Calculated properties

Q: What does r²SCAN give for the Cu$_{i}$–N$_{O}$ pair in α-quartz silica (space group P3$_{2}$21, trigonal) (charge state 0) (remark: such values missed their lab check)?
A: The initial-state O 1s core-level shift (CLS) in binding energy vs. pristine bulk, mean over 2 atoms 2.6 Å from the defect centre is -0.26 eV, the initial-state shift in O 1s core-electron binding energy (ΔCEBE) from its perfect-crystal value, for a single atom 2.8 Å from the defect center is 1.36 eV, the initial-state shift in O 1s core-electron binding energy (ΔCEBE) from its perfect-crystal value, for a single atom 3.0 Å from the defect center is -0.36 eV, the initial-state ΔBE(O 1s) w.r.t. perfect crystal (one atom at r = 3.1 Å from defect center, 3rd highest value of 3 site types at this r) is -0.44 eV, the O 1s BE(defective) − BE(pristine), initial state only, single atom, 2nd highest value of 3 kinds of site at 3.1 Å from the defect centre is 0.33 eV and the initial-state O 1s core-level binding-energy shift relative to the perfect crystal (single atom 3.1 Å from the defect center, highest value among 3 inequivalent sites at that distance) is 0.42 eV.